Simulation summary

- the product complex of the gas-phase protolysis Rh(MeCp)(chd) + HCl → Rh(chd)Cl + MeCpH, singlet; MeCpH: 1-methylcyclopentadiene, chd: 1,3-cyclohexadiene: PW6B95-D3(BJ)//ωB97X-D3(BJ) (remark: not checked against measurements) ΔH(298 K) relative to separated reactants -10.4 kJ mol⁻¹